* In3SbSe6 (P-1): DD-r2SCANH with spin-orbit coupling DD-r2SCANH minimum direct gap minus fundamental gap 0.22 eV
* ZnIn2SnP4 (#121): DD-r2SCANH with spin-orbit coupling DD-r2SCANH minimum direct gap minus fundamental gap 0.00 eV
* gamma-CaSO4 (#180): DD-r2SCANH DD-r2SCANH minimum direct gap minus fundamental gap 0.00 eV
* ZrSnO4 (#65): DD-r2SCANH with spin-orbit coupling DD-r2SCANH minimum direct gap minus fundamental gap 0.00 eV
* MgInGaO4 (#91): DD-r2SCANH with spin-orbit coupling DD-r2SCANH minimum direct gap minus fundamental gap 0.00 eV
* RbInW2O8 (#164): DD-r2SCANH with spin-orbit coupling DD-r2SCANH minimum direct gap minus fundamental gap 0.03 eV
* Aurivillius-phase CaBi2Nb2O9: DD-r2SCANH with spin-orbit coupling DD-r2SCANH minimum direct gap minus fundamental gap 0.00 eV
* Mg2Cd3Se5 (#119): DD-r2SCANH with spin-orbit coupling DD-r2SCANH minimum direct gap minus fundamental gap 0.00 eV
* Cu2Al2TeS3 (#5): DD-r2SCANH with spin-orbit coupling DD-r2SCANH minimum direct gap minus fundamental gap 0.00 eV
* double perovskite Ba2InTaO6: DD-r2SCANH with spin-orbit coupling DD-r2SCANH minimum direct gap minus fundamental gap 0.00 eV
* GaP: DD-r2SCANH with spin-orbit coupling DD-r2SCANH minimum direct gap minus fundamental gap 0.56 eV
* Ca5CdO6 (C2/m): DD-r2SCANH with spin-orbit coupling DD-r2SCANH minimum direct gap minus fundamental gap 0.15 eV
* CaSc2O4 (#227): DD-r2SCANH DD-r2SCANH minimum direct gap minus fundamental gap 0.23 eV
* Zn2InSbO6 (#146): DD-r2SCANH with spin-orbit coupling DD-r2SCANH minimum direct gap minus fundamental gap 0.00 eV
* defect chalcopyrite CdGa2Te4: DD-r2SCANH with spin-orbit coupling DD-r2SCANH minimum direct gap minus fundamental gap 0.00 eV
* NaLiHfO3 (#15): DD-r2SCANH with spin-orbit coupling DD-r2SCANH minimum direct gap minus fundamental gap 0.13 eV